DFT results

adsorbed SiH₂ on alpha-cristobalite SiO₂(101), 4.9 single SiOH/nm², non-dissociative adsorption, θ = 0.61 nm⁻²
functional: r²SCAN+rVV10
remark: this method missed its lab check; at best metastable, as a reacted form is lower in r2SCAN+rVV10
adsorption energy (negative if bound): -1.26 eV

atomic Br adsorbed on bare NiSi(010), in the setting Pnma, whose b is the shortest axis, adsorbate loading of 0.89 per nm²
functional: rev-vdW-DF2
remark: not checked against measurements; may include a relaxation of the slab itself; the thin slab distorts; the surface is metastable, as it has a lower form
adsorption energy (negative if bound): -3.23 eV
adsorption energy (against half a free Br2 molecule): -1.99 eV

NbCl₅ adsorbate on a clean TiSi₂(001) substrate (C54 phase), non-dissociative adsorption, θ = 0.64 nm⁻²
functional: optB88-vdW
remark: not checked against measurements; the thin slab distorts; the surface is metastable, as it has a lower form
adsorption energy (negative if bound): -5.51 eV

CF₂CO/Ru(0001) adsorption system
functional: optB88-vdW//rev-vdW-DF2
remark: the same calculation in rev-vdW-DF2 missed its lab check
adsorption energy (negative if bound): -3.22 eV
formation energy (against H2O(g), CH4(g), HF(g) and H2(g)): 3.34 eV

CH₂CCHCCH(ads) on NiAl(110) with Al/Ni termination
functional: RPBE//rev-vdW-DF2
remark: the same calculation in rev-vdW-DF2 missed its lab check
adsorption energy (negative if bound): -1.54 eV
formation energy (against CH4(g) and H2(g)): 8.11 eV

HF adsorbed on bare Co(0001), coverage 1.19 per nm², intact
functional: r²SCAN+rVV10
remark: this method missed its lab check
adsorption energy (negative if bound): -0.24 eV

cyclo[CH(SiH3)CHCHCHCH] adsorbed on Sc/Si-terminated ScSi(010) (axes c < a < b)
functional: RPBE//rev-vdW-DF2
remark: the same calculation in rev-vdW-DF2 missed its lab check; the program warned about an electronic state
adsorption energy (negative if bound): -0.88 eV
formation energy (against SiH4(g), CH4(g) and H2(g)): 5.79 eV

SiH4 adsorbed on bare W(110), coverage 0.88 per nm², intact
functional: RPA@PBEsol//r²SCAN+rVV10
remark: not checked against measurements; the RPA's k-mesh may be too coarse; partly dissociated, with a bond stretched by over 18%; at best metastable, as a reacted form is lower in r2SCAN+rVV10
adsorption energy (negative if bound): -2.57 eV

Ti(NMe2)4 adsorbed on bare MgO(100), coverage 0.71 per nm², intact
functional: ωB97M-V//r²SCAN+rVV10
remark: not checked against measurements
adsorption energy (negative if bound): -1.27 eV

InMe3 adsorbed on Si(111), with one CH3 on each top Si atom, coverage 0.87 per nm², intact
functional: r²SCAN+rVV10
remark: not checked against measurements
adsorption energy (negative if bound): -0.49 eV

Mo(CO)6 adsorbed on Mo(110) precovered with 9.1 NH per nm², 1.75 nm² cell
functional: RPBE//rev-vdW-DF2
remark: the same calculation in rev-vdW-DF2 missed its lab check on clean surfaces
adsorption energy (negative if bound): -0.90 eV
change in adsorption energy from the clean surface (positive if weaker): 1.16 eV

PH₃ on hydroxylated h-La₂O₃(0001) (10.0 OH/nm²), non-dissociative adsorption, θ = 0.83 nm⁻²
functional: r²SCAN+rVV10
remark: not checked against measurements; one of several forms of this termination; the surface is metastable, as it has a lower form; a bond of the surface opens
adsorption energy (negative if bound): -0.39 eV

TiCl₄ on unpassivated, bare Pd(111), non-dissociative adsorption, θ = 0.95 nm⁻²
functional: r²SCAN+rVV10
remark: this method missed its lab check
adsorption energy (negative if bound): -2.22 eV

H₂ on unpassivated CoSi₂(111), Si-Co-Si trilayer-terminated, non-dissociative adsorption, θ = 0.91 nm⁻²
functional: rev-vdW-DF2
remark: not checked against measurements; at best metastable, as a reacted form is lower in r2SCAN+rVV10
adsorption energy (negative if bound): -0.05 eV

SiF₂ adsorbed on OH-terminated amorphous Al₂O₃ (7.2 OH nm⁻²), non-dissociative adsorption, θ = 0.90 nm⁻²
functional: RPBE-D3//r²SCAN+rVV10
remark: not checked against measurements; one small patch, and a learned potential made the glass; the surface is metastable, as it has a lower form; a bond of the surface opens
adsorption energy (negative if bound): -1.40 eV

WOF surface species on an WSi₂(112) slab (tetragonal, Si-terminated)
functional: optB88-vdW//rev-vdW-DF2
remark: the same calculation in rev-vdW-DF2 missed its lab check
adsorption energy (negative if bound): -5.79 eV
formation energy (against W(s), HF(g), H2O(g) and H2(g)): -2.00 eV